When a neutral N vacancy defect in Y2SnN in R-3m, #166 (28 atoms/cell) is calculated with r2SCAN, the average displacement of first-nearest-neighbor atoms away from the defect site is 0.101 Å and the maximum host-atom displacement is 0.104 Å.
We ran r2SCAN+D3(BJ) on a substitutional K impurity at the Rb site in Rb2ZrBr6 in I4/m, #87 (substitution level 1/8) and found that its ΔE_sub is 0.21 eV.